formula	case	theory	remark	log10 of the high-pressure-limit rate constant in s⁻¹ at 200 °C	log10 of the high-pressure-limit rate constant in s⁻¹ at 300 °C	log10 of the high-pressure-limit rate constant in s⁻¹ at 400 °C
gas-phase reaction AlH2(OSiMe3) → AlH + SiMe3(OH)	-	transition-state theory on r²SCAN-D4//PBE0-D3(BJ)	not checked against measurements	-20.1	-14.3	-10.2
gas-phase reaction In(NMe2)3 → InH(NMe2)2 + MeN=CH2	-	transition-state theory on ωB97M-V//PBE0-D3(BJ)	not checked against measurements	-5.0	-1.8	0.5
gas-phase reaction Mo(NtBu)2H(StBu) → Mo(NtBu)2 + tBuSH	-	transition-state theory on ωB97M-V//PBE0-D3(BJ)	not checked against measurements; the saddle lies below the separated products; a ground state's spin is unsure; spin-contaminated; the products need a change of spin	-11.3	-5.7	-1.8
gas-phase reaction AlMe2(NHMe) → AlHMe2 + HN=CH2	-	transition-state theory on r²SCAN-D4//PBE0-D3(BJ)	not checked against measurements; the saddle lies below the separated products	-5.3	-1.5	0.7
gas-phase reaction Ca(OEt)2 → Ca(OH)(OEt) + C2H4	-	transition-state theory on ωB97M-V//PBE0-D3(BJ)	not checked against measurements	-15.7	-10.6	-7.0
gas-phase reaction Si(nBu)Cl3 → SiHCl3 + C4H8	C4H8: 1-butene	transition-state theory on ωB97M-V//PBE0-D3(BJ)	not checked against measurements	-21.8	-15.7	-11.4
gas-phase reaction Hf(OtBu)4 → Hf(OH)(OtBu)3 + Me2C=CH2	-	transition-state theory on ωB97M(2)//PBE0-D3(BJ)	not checked against measurements	-15.9	-10.9	-7.4
gas-phase reaction Si(OMe)4 → SiH(OMe)3 + HCHO	-	transition-state theory on r²SCAN-D4//PBE0-D3(BJ)	not checked against measurements	-21.1	-15.0	-10.8
gas-phase reaction ReO3Et → ReO3H + C2H4	-	transition-state theory on ωB97M-V//PBE0-D3(BJ)	not checked against measurements	-16.9	-11.8	-8.1
the gas-phase reaction AlH2(nPr) → AlH + C3H8	-	transition-state theory on ωB97M-V//PBE0-D3(BJ)	not checked against measurements	-15.8	-10.9	-7.4
gas-phase reaction GaMe2(OiPr) → GaHMe2 + Me2CO	-	transition-state theory on r²SCAN-D4//PBE0-D3(BJ)	not checked against measurements; the saddle lies below the separated products	1.2	3.2	4.7
the gas-phase reaction Ti(NMe2)3(OEt) → TiH(NMe2)3 + MeCHO	-	transition-state theory on PBE0-D3(BJ)	not checked against measurements; the saddle lies below the separated products	-12.3	-7.9	-4.7
gas-phase reaction Zn(vinyl)2 → ZnH(vinyl) + C2H2	-	transition-state theory on CCSD(T)//PBE0-D3(BJ)	not checked against measurements	-13.3	-8.7	-5.4
gas-phase reaction InCl2(OtBu) → InCl2(OH) + Me2C=CH2	-	transition-state theory on ωB97M-V//PBE0-D3(BJ)	not checked against measurements	-11.9	-7.3	-4.1
gas-phase reaction La(iBu)3 → LaH(iBu)2 + Me2C=CH2	-	transition-state theory on PBE0-D3(BJ)	not checked against measurements; the saddle lies below the separated products	5.3	6.8	7.9
the gas-phase reaction W(OMe)6 → WH(OMe)5 + HCHO	-	transition-state theory on PBE0-D3(BJ)	not checked against measurements	-12.4	-7.9	-4.7
the gas-phase reaction Ge(NEt2)2 → Ge(NHEt)(NEt2) + C2H4	-	transition-state theory on CCSD(T)//PBE0-D3(BJ)	not checked against measurements	-16.2	-11.0	-7.4
gas-phase reaction CaEt2 → CaHEt + C2H4	-	transition-state theory on ωB97M(2)//PBE0-D3(BJ)	not checked against measurements; the saddle lies below the separated products	4.4	6.0	7.1
gas-phase reaction In(nPr)Cl2 → InHCl2 + propene	-	transition-state theory on ωB97M-V//PBE0-D3(BJ)	not checked against measurements	-8.3	-4.6	-1.9
gas-phase reaction GaH2(SiH3) → GaH + SiH4	-	transition-state theory on PBE0-D3(BJ)	not checked against measurements	-4.0	-1.1	0.9
gas-phase reaction V(NHtBu)4 → V(NH2)(NHtBu)3 + Me2C=CH2	-	transition-state theory on r²SCAN-D4//PBE0-D3(BJ)	not checked against measurements	-16.4	-11.2	-7.6
gas-phase reaction CrO2(NMe2)2 → CrO2H(NMe2) + MeN=CH2	-	transition-state theory on r²SCAN-D4//PBE0-D3(BJ)	not checked against measurements	-10.9	-6.7	-3.7
gas-phase reaction Si(NHMe)(OMe)3 → SiH(OMe)3 + HN=CH2	-	transition-state theory on CCSD(T)//PBE0-D3(BJ)	not checked against measurements	-25.2	-18.6	-14.0
gas-phase reaction MoH(NMe2)3 → Mo(NMe2)2 + HNMe2	-	transition-state theory on CCSD(T)//PBE0-D3(BJ)	not checked against measurements; the saddle lies below the separated products; a ground state's spin is unsure; the products need a change of spin	-5.1	-2.0	0.3
gas-phase reaction GeH3(nPr) → GeH4 + propene	-	transition-state theory on ωB97M-V	not checked against measurements	-24.1	-17.6	-12.9
gas-phase reaction PH2(NHtBu) → PH2(NH2) + Me2C=CH2	-	transition-state theory on ωB97M-V//PBE0-D3(BJ)	not checked against measurements	-19.0	-13.2	-9.1
gas-phase reaction Al(NHtBu)3 → Al(NH2)(NHtBu)2 + Me2C=CH2	-	transition-state theory on r²SCAN-D4//PBE0-D3(BJ)	not checked against measurements	-16.0	-10.8	-7.1
gas-phase reaction SiMe2(NMe2)2 → SiHMe2(NMe2) + MeN=CH2	-	transition-state theory on ωB97M-V//PBE0-D3(BJ)	not checked against measurements	-23.6	-17.2	-12.7
gas-phase reaction ZrCp(OiPr)3 → ZrCpH(OiPr)2 + Me2CO	-	transition-state theory on ωB97M(2)//PBE0-D3(BJ)	not checked against measurements; the saddle lies below the separated products	-9.1	-5.3	-2.6
gas-phase reaction CuEt → CuH + C2H4	-	transition-state theory on PBE0-D3(BJ)	not checked against measurements	-6.9	-3.5	-1.0
gas-phase reaction Pb(NEt2)2 → Pb(NHEt)(NEt2) + C2H4	-	transition-state theory on r²SCAN-D4//PBE0-D3(BJ)	not checked against measurements	-11.8	-7.4	-4.3
gas-phase reaction AsH2(SH) → AsH + H2S	-	transition-state theory on ωB97M-V//PBE0-D3(BJ)	not checked against measurements; the products need a change of spin	-8.4	-4.6	-1.8